DFT results

formula, space group, functional, remark, result
MgPtBi, F-43m, DFT (r2SCAN), -, ε′(633 nm) 1.7; absorptive part ε2 of the complex permittivity for 633 nm light 7.3
CaY5Au6, Cmmm, DFT (r2SCAN), -, DOS(EF) 0.54 per eV per atom
Sc3Au4Si4, Immm, DFT (r2SCAN), -, "unscreened plasma frequency 2.71 eV; √⟨v_F²⟩ 4.72 ×10⁵ m/s; bulk resistivity × electron mean free path 35.1 ×10⁻¹⁶ Ω m²; ωp,min 1.92 eV; ωp,max 3.62 eV; figure of merit ρλ along the optimal transport axis 22.1 ×10⁻¹⁶ Ω m²"
Pb2US4, Pbam, r2SCAN+rVV10, -, magnetisation μ0M 0.13 T
BaCe2FeS5, I4/mcm, DFT (r2SCAN), -, per-atom electron population of the occupied Ba(5p) states 6.0; DOS-weighted average of E − E_VBM over occupied Ba 5p states -13.54 eV; per-atom electron population of the occupied Ce(5d) states 1.8; per-atom electron population of the occupied Ce(4f) states 1.2; DOS-weighted average of E − E_VBM over occupied Ce 4f states -0.38 eV; per-atom electron population of the occupied Fe(3d) states 6.4
YNiIr2B2, Cmmm, DFT (r2SCAN), -, per-atom electron population of the occupied Y(4d) states 2.1; band center ε_4d − EF of occupied Y states -3.52 eV; per-atom electron population of the occupied Ni(3d) states 8.7; band center ε_3d − EF of occupied Ni states -2.77 eV; per-atom electron population of the occupied Ir(5d) states 7.9; band center ε_5d − EF of occupied Ir states -3.87 eV
Y2Rh3Ir2B4, Fmmm, DFT (r2SCAN), -, per-atom electron population of the occupied B(2p) states 2.5; band center ε_2p − EF of occupied B states -4.65 eV
BaCo(SeO3)2, C2/c, r2SCAN+U, -, per-atom electron population of the occupied O(2p) states 5.0; DOS-weighted average of E − E_VBM over occupied O 2p states -2.85 eV
Na2Ni(SeO3)2, P-3, hybrid DFT (HSE06), -, calculated min. direct gap 5.19 eV
Na3Dy2SbTe6, C2/m, r2SCAN+rVV10, 4f levels left out, calculated electronic band gap 1.98 eV
BaRhGe, P2_1/c, DFT (r2SCAN), -, average Bader volume of Ba 29.1 Å^3; average Bader volume of Rh 25.6 Å^3; average Bader volume of Ge 26.2 Å^3
CaYAl3O7, P2_1, DFT (r2SCAN), -, Ca-site Vzz -4.18 ×10²¹ V/m²; asymmetry parameter of the electric field gradient at Ca 0.20; modulus of the calcium nuclear quadrupole coupling e²Qq/h 4.12 MHz; max. NQR freq. (Ca) 0.880 MHz; Y-site Vzz -10.1 ×10²¹ V/m²; asymmetry parameter of the electric field gradient at Y 0.16